Calculated properties

According to r²SCAN, an O atom (bonded to 1 In, 1 Ga and 1 Zn at 1.82 to 2.13 Å) (the lower in coupling of 2 such) in amorphous InGaZnO₄ with a low mass density of 4.75 g cm⁻³ (defect-free, melt-quenched sample 2) (remark: such values missed their lab check; a learned potential made the glass) has a nuclear quadrupole coupling constant C_Q of ¹⁷O of 5.26 MHz and an asymmetry parameter of the nuclear quadrupole interaction of 0.50.